DFT results

| compound | space group | system | theory | remark | result |
|---|---|---|---|---|---|
| alpha-Al2O3 | R-3c | N on O's site next to interstitial H, charge +1, C1 symmetry, atom: the defect's H, with 1 N as neighbours | r²SCAN | - | Einstein frequency along the stiffest axis (all other atoms fixed) 3202 cm-1; Einstein wavenumber along the intermediate principal axis (all other atoms fixed) 1119 cm-1; single-atom vibrational frequency in the softest direction with all other atoms frozen 598 cm-1 |
| alpha-arsenic selenide | - | Ta-for-As substitution, on the 4e site with 3 Se neighbours at a mean 2.42 Å | DD-RSH-CAM | this charge state isn't settled | dNN(Ta–Se) at q = +2 2.36 angstrom; Ta off-site displacement, q = +2 0.69 angstrom; dNN(Ta–Se) at q = +1 2.41 angstrom; Ta off-site displacement, q = +1 0.60 angstrom; dNN(Ta–Se) at q = 0 2.31 angstrom; Ta off-site displacement, q = 0 0.81 angstrom |
| hafnium monosilicide | Pnma, orthorhombic | exchange of a host Si atom with a neighboring Si vacancy, 2.45 Å jump with fractional vector -0.09, 0.5, 0.28 | RPBE | not checked against measurements | energy barrier Eb 0.84 eV |
| reaction AlH(iPr-amd)* → Al(iPr-amd)* + H* on Co(0001) | - | iPr-amd: N,N'-diisopropylacetamidinate | harmonic transition-state theory on optB88-vdW//rev-vdW-DF2 | the same calculation in rev-vdW-DF2 missed its lab check on barriers | log10 of the forward rate constant in s⁻¹ at 200 °C 10.6; log10 of the forward rate constant in s⁻¹ at 300 °C 11.0; log10 of the forward rate constant in s⁻¹ at 400 °C 11.3; log10(k_rev/s⁻¹) at 300 °C, per site at unit coverages -2.3 |
| thermal ALD of Mo on Mo(110) using Cp2MoH2 followed by HCOOH | - | doses: 10 Pa for 2 s then 100 Pa for 10 s, with 5 s purges | a mean-field microkinetic model on optB88-vdW//rev-vdW-DF2 (worse than guessing on published processes) | this model missed its lab check; the model has no sink for the precursor's carbon, so any that stays limits growth; saturation is unsure, as dense layers rebuild the surface; no growth of Mo, with solid C favoured; that may be false, as this functional puts deposition too far uphill | net Mo GPC at 100 °C 0.00 atoms/nm²; net Mo GPC at 200 °C 0.00 atoms/nm²; net Mo GPC at 300 °C 0.00 atoms/nm²; net Mo GPC at 400 °C 0.00 atoms/nm² |
| the intermediate in the aqueous cleavage of the Si-Si bond of Si(OH)3-SiH2BH3⁻ (a cluster model of boron-doped silicon) by F⁻ | - | 3 further explicit waters, etchant at 1 mol/L, associative path; at this point: adduct | ωB97M-V/SMD//B3LYP-D4 | continuum solvation is poor at so high a charge | Si-Si Wiberg bond order (bond to the leaving group) 0.88; IAO partial charge of the central Si 1.52 e; charge of the departing Si atom in the intrinsic atomic orbital basis 0.21 e; Wiberg bond order (WBO) of the new silicon–fluorine bond 0.42 |
| zirconium disilicide | Cmcm, orthorhombic | (010) slab, outer planes as cut: Si/Zr/Si2/Zr at depths of 0.0/0.8/2.9/5.0 Å, axes: 3.7 × 14.8 × 3.7 Å | optB88-vdW//rev-vdW-DF2 | not checked against measurements | surface energy γ 1.78 J m⁻² |
| gas-phase dissociation Ni(OH)(Me-amd) → Ni(OH) + Me-amd | - | Me-amd: N,N'-dimethylacetamidinato | r2SCAN-D4//ωB97X-D3(BJ) | not checked against measurements | dissociation energy at 0 K 3.77 eV |
| InGaZnO4 (amorphous) | - | Ga atom (neighbours O at 1.81, 1.81 and 1.86 Å; nearest metal Ga at 3.16 Å; 1.88 Å from the defect) with the most spin in its sphere at an O vacancy (charge +1; the missing O was bonded to 2 In and 1 Ga; nearest metals In at 1.7 Å, Ga at 1.9 Å, In at 2.3 Å, Ga at 3.7 Å and Ga at 3.7 Å) | HSE06 on r2SCAN geometries | a learned potential made the glass; this form is never the stable one in HSE06 | s contribution to the local spin moment in the PAW sphere 0.044 electrons; p component of the local spin magnetization in the PAW sphere 0.067 electrons; d component of the site-projected spin magnetisation (PAW sphere) 0.014 electrons |
| peroxo species hosting self-trapped holes (charge state +2) in the amorphous phase of Ga2O3 | - | on atoms within a few Å of an O site at the top of the valence band, originally bonded to Ga at 1.84 Å, Ga at 1.90 Å | HSE | a learned potential made the glass; not checked against measurements, and a related check on crystals missed; a single hole may be bound too weakly; one site in one model; includes a lasting rearrangement of the glass | effective two-electron correlation energy (U_eff) -0.09 eV |
| aqueous cleavage of the Si-H bond of Si(OSiH3)3-H (a cluster model of silicon's native oxide) by water (helped by HF) | - | 3 further explicit waters, etchant at 1 mol/L, an alternative to the lowest path found, associative path | ωB97M-V/C-PCM//B3LYP-D4 | this method missed its lab check | overall free-energy barrier ΔG‡ (25 °C, largest climb from the reactants or any earlier minimum) 147.6 kJ/mol |
| Si-terminated C11b WSi2(101) with a flat, clean surface | - | cut with its top layer 0.99 Å above the next (W) layer, primitive surface cell | PBEsol with spin–orbit coupling + Boltzmann transport | the same calculation in r2SCAN missed its lab check on pure metals | diffuse scattering fraction 1 - p (0 for specular scattering) 0.486; (ρ_film − ρ0)·t/2 for a thick film with two identical surfaces, averaged over current directions 47.93 μΩ cm nm; resistivity increase due to surface scattering times film thickness, per surface, for thick films carrying current along [010] 4.76 μΩ cm nm; resistivity increase due to surface scattering times film thickness, per surface, for thick films carrying current along [10-1] 89.54 μΩ cm nm; fraction of drift momentum lost in electron scattering, 1 - p, before relaxation (0 if specular) 0.484; (ρ − ρ_bulk)·d per surface of a thick film in the fully diffuse limit 98.56 μΩ cm nm |
| aluminum | Fm-3m, cubic | [011]-oriented step edge on the (100) face, unreconstructed, one layer high | GGA-PBEsol | the same calculation in r2SCAN+rVV10 missed its lab check; not converged with the slab's thickness or the k-mesh | isolated-ledge energy per unit length extrapolated from vicinal surfaces with 4.3–15.6 Å wide terraces 43.6 meV/Å |
| CsCl-type NiAl Σ9 (221)[1-10] symmetric tilt grain boundary with interstitial B | - | 1.35 solute atoms per nm² | RPBE | not checked against measurements; a lower structure may exist | energy of segregation from the same kind of site in bulk NiAl to the most stable site (negative if bound) -1.66 eV |
| cuprite copper(I) oxide | - | P-for-Cu substitution | r²SCAN | - | dNN(P–O) at q = -2 1.59 angstrom; P off-site displacement, q = -2 1.04 angstrom |
| baddeleyite-type hafnia | - | Y-for-Hf substitution, charge 0, spin 1/2, about C1 symmetry, nucleus: O with 2 Hf at 1.99 to 2.10 Å and 1 Y at 2.16 Å, 2.9 Å from the atom with the most spin | HSE | a lower, rearranged state exists | integrated p spin density inside the atomic PAW sphere 0.023 electrons |
| the gas-phase ion-pair formation e⁻ + SnH3Ph → SnH3⁻ + Ph⁺ + e⁻ | - | - | CCSD(T)//ωB97X-D3(BJ) | not checked against measurements | thermodynamic threshold energy at 0 K 9.71 eV |
| the gas-phase dissociative ionization e⁻ + Hf(NH2)3 → Hf(NH2)2 + NH2⁺ + 2 e⁻ | - | - | B2GP-PLYP-D3(BJ)//ωB97X-D3(BJ) | not checked against measurements; the spin-orbit correction may lower a closed shell slightly too much | thermodynamic threshold energy at 0 K 15.39 eV |
| dissociative electron attachment to gas-phase CF2I2 yielding CFI2⁻ + F | - | - | B2GP-PLYP-D3(BJ)//ωB97X-D3(BJ) | not checked against measurements | thermodynamic threshold energy at 0 K 2.20 eV |
| CNH* → CN* + H* on the Al-terminated Al3Ta(110) surface | - | - | harmonic transition-state theory on optB88-vdW//rev-vdW-DF2 | the same calculation in rev-vdW-DF2 missed its lab check on barriers | log10 of the forward rate constant in s⁻¹ at 200 °C 3.8; log10 of the forward rate constant in s⁻¹ at 300 °C 5.4; log10 of the forward rate constant in s⁻¹ at 400 °C 6.6; log10(k_rev/s⁻¹) at 300 °C, per site at unit coverages 4.3 |
| an isolated pair of neutral Ge and Cs atoms | - | lowest electronic state found, classical scattering by the repulsive part of the potential, Cs striking Ge at rest, by laboratory energy | scalar-relativistic r2SCAN | not checked against measurements | nuclear stopping cross-section Sn(E) at E = 283 eV 663 eV Å²; nuclear stopping cross-section Sn(E) at E = 849 eV 1210 eV Å²; nuclear stopping cross-section Sn(E) at E = 2830 eV 2220 eV Å²; nuclear stopping cross-section Sn(E) at E = 8490 eV 3480 eV Å² |
| reaction Ti(N(CH3)2)2(NH3)(Cp)* → Ti(N(CH3)2)2(Cp)* + NH3* on N/Ti-terminated TiN(100) | - | - | optB88-vdW//rev-vdW-DF2 | this method puts whole depositions too far uphill | ΔrE for separately adsorbed species -1.15 eV |
| wurtzite GaN with Mg on 16.7% of the cation sites and Si on 16.7% of the cation sites | - | (0001) film at 0% biaxial strain, one quasi-random Ga32Mg8Si8N48 cell | r2SCAN+rVV10 | - | volume per cation site 22.23 Å³; axial ratio 1.619; mean wurtzite u value 0.3781; mean in-plane stress (tensile positive) 0.0 GPa |
| amorphous SiO2 (densified) | - | one CH4 molecule, at one cell's lowest site, centred 2.97 Å from the nearest atom of the undisturbed glass, closest contact H to O 2.52 Å, at rest | r2SCAN+rVV10 | the glass is a bond-switching model | 13th highest harmonic frequency from the guest-only partial Hessian 150 cm-1; 14th highest harmonic frequency from the guest-only partial Hessian 120 cm-1 |